Simulation summary

DFT (r2SCAN) predicts that oxygen vacancy with incorporated hydrogen near the interface between amorphous Al2O3 and the amorphous SiO2 beneath it (1.7 Å into the amorphous SiO2 from interface 1) (remark: one site in one model; the same calculation in HSE06 missed its lab check) has a defect level (+1/-1) above EV of a-Al2O3 of 4.00 eV.
transition-state theory with Eckart tunneling on r2SCAN-D4//ωB97X-D3(BJ) predicts that the formation of WH(SH)(CO)5 from W(CO)5 and H2S by gas-phase oxidative addition (remark: the same calculation in ωB97M-V missed its lab check on rates; overstated, as the saddle lies below the reactants; may be far slower at low pressure) has a log10 of the high-pressure-limit rate constant (cm³ molecule⁻¹ s⁻¹) at 100 °C of -10.3, a log10 of the high-pressure-limit rate constant (cm³ molecule⁻¹ s⁻¹) at 200 °C of -10.8, a log10 of the high-pressure-limit rate constant (cm³ molecule⁻¹ s⁻¹) at 300 °C of -11.1 and a log10 of the high-pressure-limit rate constant (cm³ molecule⁻¹ s⁻¹) at 400 °C of -11.3.